Q: What does r2SCAN+rVV10//rev-vdW-DF2 give for the dissociation of adsorbed AlCl3 into adsorbed AlCl2 and Cl on the Br-covered, Al-terminated Al3Ta(110) surface (7.2 Br nm⁻²) (slab area 1.4 × 10⁻¹⁴ cm² per cell) (remark: the same calculation in rev-vdW-DF2 missed its lab check on clean surfaces' barriers; the surface itself rearranges; the layer has a lower arrangement that the search missed; may include a further rebuilding of the surface)?
A: The intrinsic activation energy of the surface step, from the adsorbed reactant is 0.90 eV.

Q: What does binary-encounter-Bethe (BEB) theory on G0W0 levels//ωB97X-D3(BJ) give for gaseous MoF5(NH2) (name: amidopentafluoromolybdenum) (remark: not checked against measurements)?
A: The total EI cross section (100 eV) is 12.6 Å², the total EI cross section (200 eV) is 11.4 Å², the total EI cross section (500 eV) is 7.51 Å² and the total EI cross section (1000 eV) is 4.77 Å².